Relaxed structures from a DFT study of the reaction Al(dmap)* → Al* + dmap* on Al-terminated θ-CuAl2(001) precovered with 2.7 dmap per nm²

They can include metastable forms and reference structures, such as a clean host or a free molecule. Learned potentials proposed many of the starting structures, and made any amorphous part.

A slab (Al80C25Cu30H60N5O5), relaxed in rev-vdW-DF2 with the first 60 atoms held:
205
Lattice="13.5152 0 0 0 13.5152 0 0 0 27.5" pbc="T T F"
Al 2.275 0.068 6
Al 5.474 0.428 6
Al 13.447 2.275 6
Al 3.131 2.635 6
Al 7.681 2.771 6
Al 10.88 3.131 6
Al 5.338 4.978 6
Al 8.537 5.338 6
Al 13.087 5.474 6
Al 2.771 5.834 6
Al 10.744 7.681 6
Al 0.428 8.041 6
Al 4.978 8.177 6
Al 8.177 8.537 6
Al 2.635 10.384 6
Al 5.834 10.744 6
Al 10.384 10.88 6
Al 0.068 11.24 6
Al 8.041 13.087 6
Al 11.24 13.447 6
Cu 0 0 7.218
Cu 9.461 1.352 7.218
Cu 5.406 2.703 7.218
Cu 1.352 4.055 7.218
Cu 10.812 5.406 7.218
Cu 6.758 6.758 7.218
Cu 2.703 8.109 7.218
Cu 12.164 9.461 7.218
Cu 8.109 10.812 7.218
Cu 4.055 12.164 7.218
Al 3.987 0.924 8.435
Al 7.186 1.284 8.435
Al 11.736 1.419 8.435
Al 1.419 1.779 8.435
Al 9.393 3.627 8.435
Al 12.591 3.987 8.435
Al 3.627 4.122 8.435
Al 6.826 4.482 8.435
Al 1.284 6.33 8.435
Al 4.482 6.69 8.435
Al 9.033 6.826 8.435
Al 12.232 7.186 8.435
Al 6.69 9.033 8.435
Al 9.889 9.393 8.435
Al 0.924 9.529 8.435
Al 4.122 9.889 8.435
Al 12.096 11.736 8.435
Al 1.779 12.096 8.435
Al 6.33 12.232 8.435
Al 9.529 12.591 8.435
Cu 0 0 9.653
Cu 9.461 1.352 9.653
Cu 5.406 2.703 9.653
Cu 1.352 4.055 9.653
Cu 10.812 5.406 9.653
Cu 6.758 6.758 9.653
Cu 2.703 8.109 9.653
Cu 12.164 9.461 9.653
Cu 8.109 10.812 9.653
Cu 4.055 12.164 9.653
Al 13.405 2.274 10.745
Al 7.714 2.858 10.7
Al 10.691 7.688 10.692
Al 5.798 10.672 10.719
Al 2.237 0.034 10.839
Al 5.521 0.405 10.838
Al 3.094 2.602 10.783
Al 10.891 3.098 10.796
Al 5.329 4.988 10.808
Al 13.059 5.506 10.848
Al 2.818 5.833 10.756
Al 0.417 8.041 10.838
Al 4.956 8.17 10.805
Al 8.162 8.512 10.828
Al 2.666 10.397 10.843
Al 10.385 10.928 10.787
Al 0.11 11.243 10.76
Al 8.554 5.407 10.89
Al 8.081 13.068 10.893
Al 11.252 13.471 10.864
Cu 5.359 2.687 12.109
Cu 1.34 4.106 12.095
Cu 12.183 9.454 12.098
Cu 8.108 10.768 12.126
Cu 4.014 12.189 12.14
Cu 9.53 1.24 12.21
Cu 10.773 5.368 12.152
Cu 6.776 6.752 12.151
Cu 2.691 8.174 12.168
Cu 13.496 13.492 12.172
Al 12.54 3.76 12.945
Al 9.86 9.162 12.915
Al 3.786 0.999 12.99
Al 7.232 1.403 12.982
Al 9.311 3.554 13.022
Al 6.848 4.415 13.027
Al 1.23 6.377 12.954
Al 6.457 9.079 12.996
Al 0.965 9.834 12.951
Al 11.935 11.742 12.982
Al 6.279 12.137 12.969
Al 1.311 1.849 13.07
Al 3.616 4.201 13.055
Al 4.462 6.698 13.102
Al 11.945 7.246 13.108
Al 3.985 10.012 13.42
Al 9.444 12.433 13.38
Al 11.731 1.267 13.506
Al 8.972 6.672 13.499
Al 1.829 12.3 13.48
O 6.784 0.013 14.175
O 13.389 6.734 14.22
O 3.796 10.389 15.135
H 6.686 6.067 15.226
O 8.705 6.527 15.239
O 11.766 1.184 15.284
H 10.685 3.742 15.34
H 8.621 9.925 15.348
H 12.975 12.618 15.449
C 0.104 7.109 15.607
H 0.478 8.151 15.599
H 10.31 10.453 15.622
H 0.015 10.914 15.587
H 6.873 11.363 15.582
C 6.86 13.508 15.619
H 2.119 6.302 15.708
H 1.913 9.705 15.65
N 8.88 12.01 15.65
H 0.88 0.885 15.751
H 11.538 7.69 15.752
N 1.533 12.386 15.798
H 7.514 0.832 15.918
H 5.051 1.145 15.87
C 7.51 6.273 15.95
C 9.262 10.609 15.921
H 4.822 12.885 15.85
H 12.865 2.79 16.005
C 0.136 11.934 15.981
C 7.463 12.179 16.041
H 2.625 0.671 16.066
H 5.627 3.494 16.087
H 8.018 4.194 16.099
H 0.827 5.138 16.124
H 6.865 8.335 16.122
C 2.811 10.187 16.105
C 5.473 0.184 16.202
C 11.946 2.206 16.249
H 11.881 6.008 16.224
C 1.146 6.189 16.215
H 10.783 12.72 16.211
C 1.625 0.271 16.276
H 9.516 0.417 16.299
C 10.751 3.157 16.273
H 5.046 5.167 16.31
C 12.264 7.04 16.311
H 9.816 2.586 16.384
C 9.734 12.877 16.485
C 2.408 11.546 16.673
C 5.422 4.286 16.849
C 7.731 5.017 16.798
C 7.1 7.483 16.781
H 3.684 8.328 16.772
H 3.335 12.101 16.867
H 9.156 10.384 17
H 10.808 3.869 17.11
H 13.391 11.94 17.058
H 7.376 12.066 17.142
C 3.345 9.277 17.212
H 5.502 0.179 17.303
H 1.277 6.426 17.281
H 1.422 0.329 17.36
H 6.213 7.256 17.392
H 11.914 9.485 17.432
H 12.435 0.505 17.477
H 4.622 3.925 17.514
H 8.598 5.202 17.456
H 7.921 7.773 17.457
H 0.131 9.032 17.517
C 12.166 1.559 17.638
N 6.602 4.616 17.636
H 1.885 11.427 17.644
H 9.583 12.644 17.559
N 12.32 7.399 17.721
H 4.212 9.748 17.704
H 12.925 4.165 17.846
H 7.269 2.592 17.888
C 12.65 8.803 17.921
H 10.203 7.64 17.973
H 2.58 9.061 17.974
H 11.202 1.562 18.208
H 10.847 5.999 18.261
N 13.234 2.162 18.435
C 11.065 7.069 18.386
C 6.983 3.497 18.48
C 12.993 3.56 18.758
H 12.662 9.026 18.998
H 6.148 3.221 19.141
H 7.846 3.775 19.104
H 12.055 3.706 19.346
H 0.164 0.346 19.399
H 0.317 3.948 19.354
H 11.148 7.287 19.46
C 13.446 1.392 19.651
H 0.775 1.812 20.217
H 12.551 1.39 20.317
